AlFe3 (space group Fm-3m, #225), (111)-plane biaxial strain: +3.6%
functional: DFT-PBEsol
density of states within about 0.2 eV of the Fermi level: 0.949 states/eV per atom
mean Fermi velocity: 2.371 10⁵ m/s
spin polarisation near the Fermi level: -49.84 %
largest spin moment on one atom: 2.431 μB
energy relative to the unstrained cell: 37.58 meV/atom
mean in-plane stress, positive in tension: 13.87 GPa
experiment: unstrained AlFe3 (ordered bcc, Fm-3m): ordered moment 2.14 μB (for Fe, Fe site with eight Fe neighbours)

AgPtCaGe2 (space group I-4m2, #119)
functional: DFT-PBEsol
density of states within about 0.2 eV of the Fermi level: 0.464 states/eV per atom
shear modulus (Hill average): 28.27 GPa
Young's modulus (Hill average): 77.10 GPa
elastic constant C11: 141.2 GPa
elastic constant C12: 50.43 GPa
elastic constant C13: 81.24 GPa

Cu7Si (space group Fm-3m, #225), -0.5% uniaxial deformation along [110]
functional: DFT-PBEsol
density of states within about 0.2 eV of the Fermi level: 0.277 states/eV per atom
energy relative to the unstrained cell: 0.169 meV/atom
uniaxial stress, positive in tension: -0.937 GPa

Ga2La3 (space group I4/mmm, #139), (001)-plane biaxial strain: -1.5%
functional: SCAN+rVV10
density of states within about 0.2 eV of the Fermi level: 1.004 states/eV per atom
energy relative to the unstrained cell: 1.998 meV/atom
mean in-plane stress, positive in tension: -0.713 GPa

V3S4Se2 (space group P3m1, #156)
functional: rVV10
density of states within about 0.2 eV of the Fermi level: 0.532 states/eV per atom
spin polarisation near the Fermi level: 6.30 %
shear modulus (Hill average): 26.99 GPa
Young's modulus (Hill average): 66.34 GPa
elastic constant C11: 120.0 GPa
elastic constant C12: 13.19 GPa

Ti2ZrB2 (space group I4/mmm, #139)
functional: LDA (VWN)
density of states within about 0.2 eV of the Fermi level: 0.803 states/eV per atom

Ni2LaSbAs (space group Cmcm, #63)
functional: DFT-r2SCAN
density of states within about 0.2 eV of the Fermi level: 0.415 states/eV per atom

A15 Nb3Sb
functional: rSCAN
density of states within about 0.2 eV of the Fermi level: 0.488 states/eV per atom

InPt2Zn (space group Pmm2, #25)
functional: DFT (LDA)
density of states within about 0.2 eV of the Fermi level: 0.264 states/eV per atom
mean Fermi velocity: 10.81 10⁵ m/s

L12 CrPd3 (space group Pm-3m)
functional: DFT (LDA)
remark: not the ground state
density of states within about 0.2 eV of the Fermi level: 1.241 states/eV per atom
mean Fermi velocity: 2.573 10⁵ m/s
spin polarisation near the Fermi level: 60.98 %
largest spin moment on one atom: 2.495 μB

Ta2NbSn2 (space group P4/mbm)
functional: PBEsol+SOC
density of states within about 0.2 eV of the Fermi level: 0.631 states/eV per atom

Ni4W (space group I4/mmm, #139), cell parameters taken from WRh4
functional: LDA (VWN)
density of states within about 0.2 eV of the Fermi level: 1.810 states/eV per atom
spin polarisation near the Fermi level: -50.32 %
largest spin moment on one atom: 0.623 μB

TiVNb2N2 (space group Imm2)
functional: DFT-PBEsol
density of states within about 0.2 eV of the Fermi level: 0.771 states/eV per atom
shear modulus (Hill average): 91.39 GPa
Young's modulus (Hill average): 239.0 GPa
Drude plasma energy (mean over directions): 3.279 eV
resistivity times mean free path, ρλ (mean over directions): 12.91 10⁻¹⁶ Ω m²
Poisson's ratio (Hill average): 0.307

FeS (space group P4/nmm, #129), +1% uniaxial deformation along [100]
functional: r2SCAN+D3(BJ)
density of states within about 0.2 eV of the Fermi level: 0.447 states/eV per atom
mean Fermi velocity: 3.563 10⁵ m/s
energy relative to the unstrained cell: 0.353 meV/atom
uniaxial stress, positive in tension: 0.840 GPa

TiAg2In (space group F-43m)
functional: DFT-r2SCAN
density of states within about 0.2 eV of the Fermi level: 0.613 states/eV per atom
mean Fermi velocity: 3.239 10⁵ m/s
Drude plasma energy (mean over directions): 3.649 eV
resistivity times mean free path, ρλ (mean over directions): 14.05 10⁻¹⁶ Ω m²

RuIrGe4 (space group P4/mmm, #123)
functional: DFT-PBEsol
density of states within about 0.2 eV of the Fermi level: 0.695 states/eV per atom

TaHfF6 (space group Fm-3m, #225)
functional: DFT-HSE06
remark: doubtful: a missing or small moment may come from starting with too little spin, or none
density of states within about 0.2 eV of the Fermi level: 0.939 states/eV per atom

Zn3La2 (space group P-3m1, #164)
functional: vdW-DF-cx
density of states within about 0.2 eV of the Fermi level: 0.773 states/eV per atom

Ag5Eu (space group F-43m, #216)
functional: PBEsol+SOC
density of states within about 0.2 eV of the Fermi level: 1.145 states/eV per atom
largest spin moment on one atom: 6.507 μB
largest orbital moment on one atom, in size: 0.415 μB

VBa2O4 (space group I4/mmm, #139)
functional: DFT-PBEsol
density of states within about 0.2 eV of the Fermi level: 0.393 states/eV per atom
spin polarisation near the Fermi level: 82.85 %
largest spin moment on one atom: 0.619 μB

PtFrF6 (space group R-3m, #166)
functional: DFT-HSE06
remark: doubtful: the cell isn't fully relaxed
density of states within about 0.2 eV of the Fermi level: 0.648 states/eV per atom
elastic constant C11: 12.65 GPa
elastic constant C12: 5.76 GPa
elastic constant C13: 8.13 GPa
elastic constant C33: 4.40 GPa
elastic constant C44: 3.80 GPa

Ag5ScSi (space group P4/mmm, #123), cell parameters taken from ScPt5Si
functional: DFT-r2SCAN
density of states within about 0.2 eV of the Fermi level: 0.518 states/eV per atom

W4C3 (space group Cmmm, #65), cell parameters taken from V4C3
functional: DFT-PBEsol
density of states within about 0.2 eV of the Fermi level: 0.339 states/eV per atom

Mo4Nb3Ta (space group Pmmm, #47), uniaxial ε_[010] = +1.6%, ε⊥ = 0
functional: DFT-r2SCAN
density of states within about 0.2 eV of the Fermi level: 0.614 states/eV per atom
energy relative to the unstrained cell: 4.335 meV/atom
uniaxial stress, positive in tension: 4.909 GPa